Formula & Symmetry & Case & Theory & Result \\
\hline
Cu & Fm-3m & Hf on Cu's site at the 1/2⟨110⟩ edge dislocation, Burgers vector 1/2⟨110⟩, line along ⟨112⟩, glide plane (111), one defect per 8.7 Å of line & DFT (PBEsol) & distance from Hf to its nearest atom (at the core) 2.57 Å; Löwdin charge of Hf (at the core) -0.60 e; distance of its best site from the core's centre 4.3 Å; excess Voronoi volume of its best site in the clean core 5.9 % \\
cubic iridium & Fm-3m & Hf on Ir's site at the 1/2⟨110⟩ edge dislocation, Burgers vector b = 1/2⟨110⟩, ξ = ⟨112⟩, glide on (111), linear defect density of 1 per 9.4 Å & DFT (PBEsol) & distance from Hf to its nearest atom (in the bulk) 2.73 Å; Löwdin charge of Hf (in the bulk) -0.13 e \\
RuAl & Pm-3m & Hf on Ru's site at the antiphase boundary on (110), with a shift of 1/2[1-11], after sliding sideways from the ideal structure & r2SCAN meta-GGA & distance from Hf to its nearest atom (on the site nearest the fault plane) 2.679 Å; distance from Hf to its nearest atom (far from the fault) 2.785 Å; relaxation volume (far from the fault) 9.8 Å³ \\
Ge & Fd-3m & Hf on Ge's site at the 30° Shockley partial, Burgers vector 1/6⟨112⟩, line along ⟨110⟩, glide plane (111), core structure: glide set, with its core atoms paired along the line, one defect per 16.1 Å of line & r2SCAN meta-GGA & distance from Hf to its nearest atom (in the bulk, charge 0) 2.61 Å; Löwdin charge of Hf (in the bulk, charge 0) 0.92 e; relaxation volume (in the bulk, charge 0) 14.4 Å³ \\
hexagonal elemental ruthenium & P6_3/mmc & Hf on Ru's site at the basal ⟨a⟩ edge dislocation, b = 1/3⟨11-20⟩, line direction ⟨1-100⟩, slip plane (0001), one defect per 9.3 Å of dislocation line & DFT (PBEsol) & distance from Hf to its nearest atom (at the core) 2.57 Å; Löwdin charge of Hf (at the core) 0.09 e; distance of its best site from the core's centre 1.8 Å; excess Voronoi volume of its best site in the clean core 8.9 % \\